First-principles data

formula  symmetry  system  measured  method  remark  result
Nb4Mo3Ni2  P-3m1  -0.75% uniaxial strain along [1-100]  -  r2SCAN  -  a-axis lattice constant 4.411 angstrom; cell length c 8.313 angstrom; crystallographic density Dx 9.160 g/cm³; ⟨dNN⟩ 2.643 angstrom; smallest first-neighbour distance of niobium 2.638 angstrom; longest Nb bond length in the first coordination shell 3.198 angstrom
Cu₂ZnZrSe₄  C2  -  -  HSE06  -  theoretical band-gap energy 1.84 eV
Au₂CuGa  Fm3̄m  -  -  PBEsol+D3  doubtful: it includes the strain energy of another functional's geometry  heat of formation -0.19 eV atom⁻¹
FeB  Cmcm  [010] axis strained uniaxially by +1.5%  unstrained FeB (Pnma): band gap 0 eV (a metal, no gap)  LDA  -  theoretical band-gap energy 0.00 eV